α-Al₂O₃ (R3̄c), oxygen-carbon pair (Oᵢ–C_Al), charge 0, spin 1/2, about C1 symmetry, nucleus: O with 1 C at 1.20 Å, part of the defect, 1.84 Å from the atom with the most spin by r2SCAN on HSE06 geometries (remark: this charge is never the stable one; in a test radical the isotropic part was over 25% off the all-electron value) => ¹⁷O Fermi contact term -131 MHz, A_dip(¹⁷O) (A∥ = A_iso + 2A_dip) -48.1 MHz
rutile GeO₂, germanium vacancy, charge -3, spin 1/2, about C1 symmetry, nucleus: O with 3 Ge at 1.87 to 1.91 Å, 2.65 Å from the atom with the most spin by PBEsol on HSE06 geometries => ¹⁷O Fermi contact term -0.21 MHz, A_dip(¹⁷O) (A∥ = A_iso + 2A_dip) -4.85 MHz, quadrupolar coupling constant χ of oxygen-17 7.08 MHz, net unpaired spin inside the atomic Voronoi polyhedron 0.027 electrons
monoclinic HfO2 (P21/c), interstitial Fe, charge -1, spin 1/2, about C1 symmetry, nucleus: O with 3 Hf at 2.05 to 2.15 Å, 2.77 Å from the atom with the most spin by r2SCAN on HSE06 geometries (remark: in a test radical the isotropic part was over 25% off the all-electron value) => ¹⁷O Fermi contact term -18.7 MHz, A_dip(¹⁷O) (A∥ = A_iso + 2A_dip) -3.80 MHz
α-quartz SiO₂, hydrogen-carbon pair (Hᵢ–C_O), charge 0, spin 1/2, about C1 symmetry, nucleus: O with 2 Si at 1.60 to 1.62 Å, 2.75 Å from the atom with the most spin by r2SCAN on HSE06 geometries (remark: in a test radical the isotropic part was over 25% off the all-electron value) => ¹⁷O Fermi contact term -12.3 MHz, A_dip(¹⁷O) (A∥ = A_iso + 2A_dip) -3.70 MHz
rutile SnO₂ (P4₂/mnm), hydrogen-nitrogen pair (Hᵢ–N_O), charge +1, spin 1/2, about Cs symmetry, nucleus: O with 3 Sn at 2.07 to 2.09 Å and 1 H at 2.32 Å, 2.92 Å from the atom with the most spin, mean of 2 alike by r2SCAN on HSE06 geometries (remark: a lower, rearranged state exists; in a test radical the isotropic part was over 25% off the all-electron value) => ¹⁷O Fermi contact term -3.47 MHz, A_dip(¹⁷O) (A∥ = A_iso + 2A_dip) -3.13 MHz
InGaZnO₄ (P2/m), substitutional iridium on the gallium site, Ga and Zn ordered in rows, charge +1, spin 1/2, about Cs symmetry, nucleus: O with 1 Ga at 1.89 Å, 1 Ir at 1.94 Å and 1 Zn at 2.06 Å, 1.94 Å from the atom with the most spin, mean of 2 alike by PBEsol on HSE06 geometries => ¹⁷O Fermi contact term -40.6 MHz, A_dip(¹⁷O) (A∥ = A_iso + 2A_dip) -13.6 MHz, quadrupolar coupling constant χ of oxygen-17 7.67 MHz, net unpaired spin inside the atomic Voronoi polyhedron 0.088 electrons
cubic In₂O₃, hydrogen-nitrogen pair (Hᵢ–N_O), charge +1, spin 1/2, about C1 symmetry, nucleus: O with 4 In at 2.15 to 2.23 Å, 2.82 Å from the atom with the most spin by DD-PBE0 on HSE06 geometries (remark: this charge is never the stable one) => ¹⁷O Fermi contact term -12.4 MHz, A_dip(¹⁷O) (A∥ = A_iso + 2A_dip) -7.71 MHz, quadrupolar coupling constant χ of oxygen-17 1.03 MHz, net unpaired spin inside the atomic Voronoi polyhedron 0.043 electrons
sinoite (Si₂N₂O), vacancy-aluminum pair (V_N–Al_Si), charge +1, spin 1/2, about C1 symmetry, nucleus: O with 2 Si at 1.59 to 1.66 Å, 1.59 Å from the atom with the most spin by r2SCAN on HSE06 geometries (remark: this charge is never the stable one; not fully relaxed; in a test radical the isotropic part was over 25% off the all-electron value) => ¹⁷O Fermi contact term -29.6 MHz, A_dip(¹⁷O) (A∥ = A_iso + 2A_dip) -7.28 MHz